Compound; Space group; System; Theory; Result
La2SnSb; Cmcm; -; r2SCAN+rVV10; B_0 58 GPa
Ga6Si5; R-3c; -; HSE06; "calculated minimum direct band gap 0.81 eV; calculated band gap with SOC 0.73 eV"
(1 1 2)-oriented Er2Os2Al surface; Immm; -; RPA, on RPBE's structures; RPA adsorption energy of CO -2.49 eV
sodalite-type Sr4Al6O12S; -; -; r2SCAN; B_0 89 GPa
AgAsS; Pnma; (011) surface; r2SCAN+rVV10; work function Φ 5.2 eV
(1 1 0)-oriented NiZr2N2 surface; I4/mmm; -; RPBE; DFT (RPBE) adsorption energy for H* -0.667 eV
AgSn2Te3; P-3m1; elements: metals; r2SCAN+rVV10; ΔE for the lowest-energy site swap of two unlike atoms 0.32 eV
Ga3O3N; Imm2; -; HSE06; "calculated minimum direct band gap 2.38 eV; calculated band gap with SOC 2.38 eV"